First-principles data

We ran LAK on r2SCAN geometries on an In atom (bonded to 5 O; to 6 O without the defect; 2.55 Å from the defect) at an O vacancy holding two H (charge +2; as one H on metal and a hydroxyl; the missing O was bonded to 1 In and 2 Ga; nearest metals Ga at 1.8 Å, Ga at 1.9 Å, In at 2.5 Å, Ga at 3.2 Å and Ga at 3.6 Å) in amorphous In-Ga oxide (In:Ga = 1:5) (remark: such values missed their lab check, which had only other elements; a learned potential made the glass; the sign means little, as η is near 1) and found that its C_Q(¹¹⁵In) is 307 MHz. When an In atom (bonded to 5 O; 3.77 Å from the defect) at an O vacancy (charge 0; the missing O was bonded to 3 In; nearest metals In at 1.7 Å, In at 2.1 Å, In at 3.4 Å, In at 3.6 Å and In at 3.8 Å) in amorphous ternary oxide containing indium and zinc in a mole ratio of 2 to 1 is calculated with LAK on r2SCAN geometries (remark: such values missed their lab check, which had only other elements; a learned potential made the glass; it may ionize in a larger cell), the C_Q(¹¹⁵In) is -198 MHz. When an In atom (bonded to 5 O at 2.03 to 2.36 Å) in non-crystalline In–Ga–Zn oxide with [In]:[Ga]:[Zn] = 1:4:1 (defect-free, quenched sample 3) is calculated with HSE06 on r2SCAN geometries (remark: such values missed their lab check, which had only other elements; a learned potential made the glass), the C_Q(¹¹⁵In) is 98 MHz. When an In atom (bonded to 5 O; to 6 O without the defect; 3.32 Å from the defect) at an O vacancy holding two H (charge 0; as two H on metals; the missing O was bonded to 3 In and 1 Ga; nearest metals In at 2.1 Å, Ga at 2.2 Å, In at 2.3 Å, In at 2.4 Å and In at 3.3 Å) in amorphous In-Ga oxide (In:Ga = 3:1) is calculated with LAK on r2SCAN geometries (remark: such values missed their lab check, which had only other elements; a learned potential made the glass; the sign means little, as η is near 1), the C_Q(¹¹⁵In) is 190 MHz.